{"compound": "TaTiP", "space_group": "No. 62", "method": "PET-OMat-S (machine-learned potential)", "formation energy [eV per atom]": -0.93}
{"compound": "Co6Al2BC", "space_group": "No. 166", "method": "r2SCAN", "formation energy [eV per atom]": -0.17}
{"compound": "BaFeCoP2", "space_group": "No. 22", "method": "r2SCAN+rVV10", "remark": "doubtful: it includes the strain energy of another functional's geometry", "formation energy [eV per atom]": -0.84}
{"compound": "C32H34N2O2S2", "space_group": "P-1", "method": "MS0", "remark": "doubtful: it includes the strain energy of another functional's geometry", "formation energy [eV per atom]": -0.18}
{"compound": "SrInGaO4", "space_group": "No. 74", "method": "r2SCAN", "formation energy [eV per atom]": -2.23}
{"compound": "ordered Ba0.25Ca0.75O", "space_group": "No. 221", "method": "WC", "formation energy [eV per atom]": -2.74}
{"compound": "BaZnGe2O6", "space_group": "R-3", "method": "MACE-MPA-0 (machine-learned potential)", "formation energy [eV per atom]": -2.01}
{"compound": "Ca6Mg2N", "space_group": "No. 225", "method": "PBEsol", "formation energy [eV per atom]": -0.33}